Simulation summary

| compound | space group | case | method | remark | surface energy per unit area [J/m^2] | experiment |
|---|---|---|---|---|---|---|
| YZnNiGe₂ | #119 | (100) surface, 6.0 Å film | HSE06 | doubtful: it includes the strain energy of another functional's geometry | 1.4 | - |
| Al | I4/mmm | (110) surface, 16.0 Å film | PBEsol | - | 1.1 | Al (phase not stated): mean surface energy = 1.08 J/m² (at melting point) |
| BaIrRh₂In₄ | #166 | (101̄0) surface, 5.2 Å film | HSE06 | doubtful: it includes the strain energy of another functional's geometry | 1.0 | - |
| Co₂NiCu | #160 | (112̄0) surface, 7.4 Å film | HSE06 | doubtful: it includes the strain energy of another functional's geometry | 1.5 | - |
| Ag₂SnTe₃ | #36 | (100) surface, 13.5 Å film | HSE06 | - | 0.1 | - |
| CuZnAs | #216 | (110) surface, 6.1 Å film | PBEsol | - | 0.9 | - |
| V₅Ge | #65 | (100) surface, 10.3 Å film | SG4 | doubtful: it includes the strain energy of another functional's geometry | 2.7 | - |
| Ti2In | P63/mmc | (11-20) surface, 7.0 Å film | SevenNet-0 (machine-learned potential) | - | 1.4 | - |
| Tb₂Pd₂In | #127 | (100) surface, 3.8 Å film | PBEsol | - | 1.3 | - |
| Mg₂CdS₂Se | #36 | (100) surface, 6.2 Å film | r2SCAN | - | 0.6 | - |
| Tl₂PdClBr₃ | #38 | (010) surface, 10.1 Å film | r2SCAN+SOC | doubtful: it includes the strain energy of another functional's geometry | 0.2 | - |
| MgSnFeF₆ | #5 | (100) surface, 5.3 Å film | HSE12s | doubtful: it includes the strain energy of another functional's geometry | 0.3 | - |
| Mg2HgS3 | Fdd2 | (010) surface, 18.2 Å film | PBEsol | - | 0.4 | - |
| Zr₄ZnSb | #124 | (101) surface, 8.6 Å film | r2SCAN | - | 1.5 | - |
| NaMnCl₃ | #148 | (101̄1) surface, 16.2 Å film | r2SCAN | - | 0.3 | - |
| Ti₂MoFe | #123 | (110) surface, 4.3 Å film | EAM (force field) | - | 1.7 | - |
| Sr₃CaS₄ | #123 | (110) surface, 5.9 Å film | HSE06 | - | 0.4 | - |
| Ru₃PtGeSi₃ | #99 | (110) surface, 6.3 Å film | HSE06 | doubtful: it includes the strain energy of another functional's geometry | 1.1 | - |
| RbLaSe₂ | #166 | (112̄0) surface, 13.2 Å film | PET-OMat-S+D3(BJ) (machine-learned potential) | - | 0.7 | - |
| ScHfIr₂ | #123 | (110) surface, 6.6 Å film | r2SCAN+SOC | doubtful: it includes the strain energy of another functional's geometry | 2.0 | - |
| Y3RhGa3Sn2 | P-62m | (10-10) surface, 18.6 Å film | optB86b-vdW | doubtful: it includes the strain energy of another functional's geometry | 1.0 | - |
| BaCuCrTe3 | P21/m | (010) surface, 8.4 Å film | r2SCAN+rVV10 | doubtful: it includes the strain energy of another functional's geometry | 0.6 | - |
| Cd4HgTe5 | I-4m2 | (100) surface, 4.6 Å film | HSE06 | - | 0.2 | - |
| Cs2K2HgSb2 | R-3m | (11-20) surface, 15.2 Å film | HISS | doubtful: it includes the strain energy of another functional's geometry | 0.2 | - |